First-principles data

| Crystal | System | Theory | Remark | Change in the vacuum level from the unmodified surface, with potentials aligned deep in the slab [eV] |
|---|---|---|---|---|
| Br-substituted rutile TiO2(110) (initially bare, 3.5 O/nm² replaced, 2 Br per O) | 1.15 nm² cell | RPBE//r2SCAN+rVV10 | sensitive to the slab's thickness | 0.84 |
| otherwise clean, siloxane-terminated (0001) surface of α-quartz SiO2 at an adsorbed HCl coverage of 2.8 nm⁻² | 1.44 nm² cell | r2SCAN+rVV10 | a rebuilt layer, which a real surface needn't reach | -0.12 |
| a rearranged form of bare monoclinic HfO2(001), after adsorbing 5.7 HBr per nm² | 1.05 nm² cell | RPBE//r2SCAN+rVV10 | a rebuilt layer, which a real surface needn't reach | 0.12 |
| rearranged OH-bearing amorphous Al2O3 surface at an adsorbed HF coverage of 1.8 nm⁻² | 1.11 nm² cell | rev-vdW-DF2//r2SCAN+rVV10 | a rebuilt layer, which a real surface needn't reach; one patch of a glass that a learned potential made | -0.03 |
| initially clean w-ZnO(10-10) after exchanging 4.5 O per nm² for 2 F each | 1.34 nm² cell | r2SCAN+rVV10 | - | 1.26 |
| initially clean (10-10) surface of AlN after 4.3 N per nm² have each been replaced by 3 Cl | 0.93 nm² cell | r2SCAN+rVV10 | a rebuilt layer, which a real surface needn't reach | 1.99 |
| initially bare monoclinic ZrO2(-111), after replacing 3.0 O per nm² by 2 F each | 1.33 nm² cell | r2SCAN+rVV10 | - | 0.56 |
| Si(111), with one Cl on each top Si atom, after replacing 5.2 Cl per nm² by F | 1.15 nm² cell | r2SCAN+rVV10 | this method missed its lab check on level shifts | 0.46 |
| β-Si3N4(0001) (6.0 NH2/nm², 6.0 NH/nm²) after F substitution of 0.7 NH2/nm² | 1.50 nm² cell | r2SCAN+rVV10 | - | 0.18 |
| initially clean bixbyite In2O3(111) after adsorption of 5.1 HCl/nm² | 1.78 nm² cell | RPBE//r2SCAN+rVV10 | a rebuilt layer, which a real surface needn't reach | 0.61 |
| rearranged bare (010)-oriented beta-Ga2O3 surface that has adsorbed 10.2 × 10¹⁴ HCl molecules/cm² | 1.37 nm² cell | HSE06//r2SCAN+rVV10 | a rebuilt layer, which a real surface needn't reach | 0.06 |